First-principles data

hexagonal Mg1 Mo1 N2 [P6₃/mmc], +4.5% isotropic strain within the (10-10) plane
functional: DD-r²SCANH
computed smallest direct gap: 2.066 eV

half-Heusler YNiBi
functional: HSE
computed smallest direct gap: 1.424 eV